Simulation summary

According to DFT (LDA), K2MnF4 (Fmmm) has a largest single-site spin moment (m_max) of 4.775 Bohr magnetons. As measured, K2MnF4 (K2NiF4 type, I4/mmm) has an ordered moment of 4.54 μB (single crystal, for Mn, 4.2 K, neutron scattering).
According to r2SCAN+D3(BJ), Hf3PtS2Se6 (P2/m) has an effective mass of electrons of 0.52 m_e.